formula  space group  case  functional  remark  ionization potential [eV]
monoclinic ReInSr2O6(100)  P21/c  -  r²SCAN  -  3.63
Sr24Hf5SiO36  P-3  (11-20) surface  r²SCAN  -  3.76
NaInO2  R-3m  (10-14) surface  r²SCAN  -  5.27
cubic SrGeO3(211)  -  -  r²SCAN  -  6.57
CaMgSi  Pnma  (100) surface  r2SCAN+rVV10  -  2.15
tetragonal Ga2CaTe4(100)  I422  -  r2SCAN+rVV10  -  5.66
La3AlSe6  Cmc21  (110) surface  r²SCAN  -  4.94
monoclinic EuCsAsS3(100)  P21/c  -  r2SCAN+rVV10  -  1.70
Li2Ta4O11  R-3c  (10-14) surface  r²SCAN  -  5.92
orthorhombic Nd2BaS4(001)  Pnma  -  r2SCAN+rVV10  4f levels left out  6.01
Ruddlesden–Popper Ti2Sr3O7(001)  -  -  r2SCAN+rVV10  -  4.10
monoclinic Mo3Gd2O12(010)  C2/c  -  r²SCAN  -  8.01
trigonal LaRb3Sb2O6(0001)  P-3m1  -  r²SCAN  -  3.74
ilmenite-type LiNbO3  R-3  (0001) surface  r2SCAN+rVV10  -  6.99
CdInSbTe  Pmn21  (010) surface  r2SCAN+rVV10  -  4.91
La2O2Te  I4/mmm  (103) surface  r²SCAN  -  3.63